Calculated properties

According to B3LYP-D4/C-PCM with no outer waters, the [GaF3(OH)(H2O)2]⁻ anion in water (six-coordinate octahedral, total spin 0) has a shortest bond length from Ga to F of 1.881 Å, a longest bond length from Ga to F of 1.887 Å, a bond length from Ga to hydroxide of 1.892 Å, a shortest bond length from Ga to water of 2.195 Å and a longest bond length from Ga to water of 2.246 Å.